First-principles data

- monoclinic Ni2BC (space group Pm, No. 6): r²SCAN volume 8.0 Å³ per atom